First-principles data

- β-Ga2O3/β-Al0.75Ga1.25O3 on β-Ga2O3(001): a dielectric-dependent hybrid+SOC conduction band discontinuity ΔE_c (positive if higher in β-Al0.75Ga1.25O3) 0.633 eV, calculated band gap of β-Ga2O3 5.04 eV, calculated band gap of β-Al0.75Ga1.25O3 5.71 eV
- interface of SrZrO3 with PbHfO3, coherently strained to (001)-oriented NdScO3: a dielectric-dependent hybrid+SOC (remark: this method failed a lab check: barrier for electrons) conduction band discontinuity ΔE_c (positive if higher in PbHfO3) -1.54 eV
- In0.375Ga0.625P/In0.375Al0.625P on GaAs(001): HSE06+SOC conduction band discontinuity ΔE_c (positive if higher in In0.375Al0.625P) -0.162 eV, valence band discontinuity ΔE_v (positive if higher in In0.375Ga0.625P) 0.352 eV, calculated band gap of In0.375Ga0.625P 1.95 eV, calculated band gap of In0.375Al0.625P 2.14 eV
- In0.5Ga0.5As/In0.5Al0.3125Ga0.1875As0.3125P0.6875 on InP(001): HSE06+SOC conduction band discontinuity ΔE_c (positive if higher in In0.5Al0.3125Ga0.1875As0.3125P0.6875) 0.587 eV, valence band discontinuity ΔE_v (positive if higher in In0.5Ga0.5As) 0.338 eV, calculated band gap of In0.5Ga0.5As 0.652 eV, calculated band gap of In0.5Al0.3125Ga0.1875As0.3125P0.6875 1.58 eV
- Si0.84375Ge0.15625/Si0.90625Ge0.09375 on Si0.90625Ge0.09375(001): HSE06+SOC conduction band discontinuity ΔE_c (positive if higher in Si0.90625Ge0.09375) -0.0283 eV, valence band discontinuity ΔE_v (positive if higher in Si0.84375Ge0.15625) 0.0623 eV, calculated band gap of Si0.84375Ge0.15625 1.05 eV, calculated band gap of Si0.90625Ge0.09375 1.08 eV
- interface of Si0.34375Ge0.65625 with Ge, coherently strained to (001)-oriented Si0.34375Ge0.65625: HSE06+SOC conduction band discontinuity ΔE_c (positive if higher in Ge) 0.112 eV, valence band discontinuity ΔE_v (positive if higher in Si0.34375Ge0.65625) -0.352 eV, calculated band gap of Si0.34375Ge0.65625 0.937 eV, calculated band gap of Ge 0.697 eV
- interface of YSc0.25In0.75O3 with NaTa0.75Sb0.25O3, coherently strained to (001)-oriented Sr0.5Pb0.5TiO3: a dielectric-dependent hybrid+SOC (remark: this method failed a lab check: barrier for electrons) conduction band discontinuity ΔE_c (positive if higher in NaTa0.75Sb0.25O3) -1.65 eV
- In0.125Ga0.875As/In0.8125Al0.125Ga0.0625P on InP(001): HSE06+SOC conduction band discontinuity ΔE_c (positive if higher in In0.8125Al0.125Ga0.0625P) 0.357 eV, valence band discontinuity ΔE_v (positive if higher in In0.125Ga0.875As) 0.584 eV, calculated band gap of In0.125Ga0.875As 0.616 eV, calculated band gap of In0.8125Al0.125Ga0.0625P 1.56 eV
- interface of Cd0.5625Mg0.4375Se with MgTe, coherently strained to (001)-oriented CdSe0.6875Te0.3125: HSE06+SOC conduction band discontinuity ΔE_c (positive if higher in MgTe) 1.36 eV, valence band discontinuity ΔE_v (positive if higher in Cd0.5625Mg0.4375Se) -0.392 eV, calculated band gap of Cd0.5625Mg0.4375Se 2.05 eV, calculated band gap of MgTe 3.01 eV
- interface of Al0.3125Ga0.6875As with Al0.375Ga0.625As0.8125P0.1875, coherently strained to (001)-oriented GaAs: HSE06+SOC conduction band discontinuity ΔE_c (positive if higher in Al0.375Ga0.625As0.8125P0.1875) 0.0705 eV, valence band discontinuity ΔE_v (positive if higher in Al0.3125Ga0.6875As) 0.0955 eV, calculated band gap of Al0.3125Ga0.6875As 1.72 eV, calculated band gap of Al0.375Ga0.625As0.8125P0.1875 1.88 eV
- interface of Si with Ge, coherently strained to (110)-oriented Si: HSE06+SOC conduction band discontinuity ΔE_c (positive if higher in Ge) 0.144 eV, valence band discontinuity ΔE_v (positive if higher in Si) -1.09 eV, calculated band gap of Si 1.12 eV, calculated band gap of Ge 0.173 eV; vs measured: the interface of Si with Ge: conduction band offset 0.12 eV (Si's edge is the higher, 298 K, n-n heterojunction, Ge grown on cleaved Si, capacitance-voltage), valence band offset 0.17 eV (Ge's edge is the higher, Si overlayer on f substrate, photoemission)
- GaSb/In0.3125Ga0.6875As0.5625Sb0.4375 on GaSb(001): HSE06+SOC conduction band discontinuity ΔE_c (positive if higher in In0.3125Ga0.6875As0.5625Sb0.4375) -0.551 eV, valence band discontinuity ΔE_v (positive if higher in GaSb) 0.172 eV, calculated band gap of GaSb 0.589 eV, calculated band gap of In0.3125Ga0.6875As0.5625Sb0.4375 0.210 eV
- interface of K0.5Ag0.5Ta0.5Nb0.5O3 with SrHf0.75Ti0.25O3, coherently strained to (001)-oriented K0.5Ag0.5Ta0.5Nb0.5O3: a dielectric-dependent hybrid+SOC (remark: this method failed a lab check: barrier for electrons) conduction band discontinuity ΔE_c (positive if higher in SrHf0.75Ti0.25O3) 1.49 eV
- AlAs0.625Sb0.375/In0.1875Al0.8125As on InP(001): HSE06+SOC conduction band discontinuity ΔE_c (positive if higher in In0.1875Al0.8125As) -0.0536 eV, valence band discontinuity ΔE_v (positive if higher in AlAs0.625Sb0.375) 0.284 eV, calculated band gap of AlAs0.625Sb0.375 1.52 eV, calculated band gap of In0.1875Al0.8125As 1.75 eV
- interface of In0.125Ga0.875As with Al0.625Ga0.375As0.8125P0.1875, coherently strained to (001)-oriented GaAs: HSE06+SOC conduction band discontinuity ΔE_c (positive if higher in Al0.625Ga0.375As0.8125P0.1875) 0.357 eV, valence band discontinuity ΔE_v (positive if higher in In0.125Ga0.875As) 0.476 eV, calculated band gap of In0.125Ga0.875As 1.09 eV, calculated band gap of Al0.625Ga0.375As0.8125P0.1875 1.92 eV
- Si0.59375Ge0.3125Sn0.09375/Si0.53125Ge0.46875 on Si0.53125Ge0.46875(001): HSE06+SOC conduction band discontinuity ΔE_c (positive if higher in Si0.53125Ge0.46875) 0.0381 eV, valence band discontinuity ΔE_v (positive if higher in Si0.59375Ge0.3125Sn0.09375) 0.143 eV, calculated band gap of Si0.59375Ge0.3125Sn0.09375 0.793 eV, calculated band gap of Si0.53125Ge0.46875 0.975 eV